Computed values

We ran HSE06 at r2SCAN's lattice on a pair made of an interstitial H atom and a Cd vacancy in cadmium telluride (CdTe) (charge +1, Cs symmetry, local vibrational mode: the 3rd highest of 3 found about its light atoms, a bend or wag of H across its bond to Te) and found that its harmonic wavenumber (64-site cell, one k-point) is 393 cm-1. We ran RPBE//rev-vdW-DF2 on the reaction HCOOH* → COOH* + H* on Ir(111) precovered with 1.9 (EtCp) per nm² (1.61 nm² cell) and found that its activation barrier from the adsorbed reactant is 1.06 eV and its reverse activation barrier from the separately adsorbed products is 1.80 eV.